According to DFT-r2SCAN, NiPtSi₂ (P2₁/m, No. 11) has a CIE 1976 lightness of 73, a CIE a* of 0.00, a b* of -1 and a chroma in the CIE L*a*b* colour space of 1.
At the DFT-r2SCAN level, Sc4PdGa3 (P4/mmm) shows a CIE 1976 lightness of 79, a CIE a* of -1, a b* of 3 and a chroma in the CIE L*a*b* colour space of 3.
At the DFT-r2SCAN level, Ca₂IrAl₃ (R3̄m, No. 166) shows a CIE 1976 lightness of 80, a CIE a* of 6, a b* of 8 and a chroma in the CIE L*a*b* colour space of 10.
According to r2SCAN+rVV10, Y₃Te₂Se (C2/m, No. 12) has a CIE 1976 lightness of 66, a CIE a* of 9, a b* of 33 and a chroma in the CIE L*a*b* colour space of 35.
At the DFT-r2SCAN level, Sc₂VAuN (P4/mmm, No. 123) shows a CIE 1976 lightness of 75, a CIE a* of 1, a b* of 3 and a chroma in the CIE L*a*b* colour space of 3.
At the DFT-r2SCAN level, Mg₂PdPt₃Si₄ (P4̄m2, No. 115) shows a CIE 1976 lightness of 80, a CIE a* of -2, a b* of 4 and a chroma in the CIE L*a*b* colour space of 4.
According to r2SCAN+rVV10, Ba2IrAgN (P4/mmm) has a CIE 1976 lightness of 73, a CIE a* of 0.00, a b* of 2 and a chroma in the CIE L*a*b* colour space of 2.
At the DFT-r2SCAN level, Zr₅Ru₄Rh (P4/mmm, No. 123) shows a CIE 1976 lightness of 75, a CIE a* of 3, a b* of 2 and a chroma in the CIE L*a*b* colour space of 3.
According to DFT-r2SCAN, Y3Mg2RuIr2Zn (Amm2) has a CIE 1976 lightness of 81, a CIE a* of -1, a b* of 0.00 and a chroma in the CIE L*a*b* colour space of 1.
According to DFT-r2SCAN, Pd₂Pt₃Sn₂ (C2/m, No. 12) has a CIE 1976 lightness of 81, a CIE a* of -1, a b* of 4 and a chroma in the CIE L*a*b* colour space of 4.
At the DFT-r2SCAN level, CuAl (C2/m, No. 12) shows a CIE 1976 lightness of 87, a CIE a* of -1, a b* of -1 and a chroma in the CIE L*a*b* colour space of 2.
According to DFT-r2SCAN, NbPS (Immm, No. 71) has a CIE 1976 lightness of 72, a CIE a* of -1, a b* of -2 and a chroma in the CIE L*a*b* colour space of 2.
According to DFT-r2SCAN, Sc4Rh2Pd3 (P-3m1) has a CIE 1976 lightness of 74, a CIE a* of 2, a b* of 11 and a chroma in the CIE L*a*b* colour space of 11.
According to DFT-r2SCAN, CuZn₂Ga (P4/mmm, No. 123) has a CIE 1976 lightness of 88, a CIE a* of 1, a b* of -2 and a chroma in the CIE L*a*b* colour space of 2.
According to DFT-r2SCAN, La3Rh4Sn4 (Immm) has a CIE 1976 lightness of 76, a CIE a* of 1, a b* of 0.00 and a chroma in the CIE L*a*b* colour space of 1.
According to DFT-r2SCAN, Sc₂TaRu₃ (Cmmm, No. 65) has a CIE 1976 lightness of 77, a CIE a* of 1, a b* of 2 and a chroma in the CIE L*a*b* colour space of 2.